Calculated properties

rMS-RPBEl gives PdFeOTe in P4/nmm a density of states within about 0.2 eV of the Fermi energy of 0.555 states/eV per atom, a spin polarization ratio near the Fermi energy of -20.71 % and a largest local spin magnetic moment μ_spin of 3.198 μ_B.
DFT-HSE06 gives PdPtGe(10-10) in P6_3mc (3.5 Å thick film) a density of states within about 0.2 eV of the Fermi energy of 0.311 states/eV per atom.
r2SCAN+D3(BJ)-ATM predicts that the (0001) surface of MgCu2Zn4 in R-3m (18.5 Å film) has a density of states within about 0.2 eV of the Fermi energy of 0.256 states/eV per atom.
DFT (LDA) predicts that InBi2Se4 in R-3m has a density of states within about 0.2 eV of the Fermi energy of 0.615 states/eV per atom.
optB88-vdW gives HfZr2STe5 in Cm a density of states within about 0.2 eV of the Fermi energy of 0.222 states/eV per atom.
DFT-r2SCAN predicts that TiNb2Si6(001) in C222 (13.1 Å thick film) has a density of states within about 0.2 eV of the Fermi energy of 0.567 states/eV per atom.
r2SCAN+SOC predicts that L12 YbIn3(111) (5.3 Å thick film) (remark: doubtful) has a density of states within about 0.2 eV of the Fermi energy of 1.511 states/eV per atom.
DFT-HSE06 predicts that SrSb2(010) in P2_1/m (10.8 Å thick film) has a density of states within about 0.2 eV of the Fermi energy of 0.538 states/eV per atom.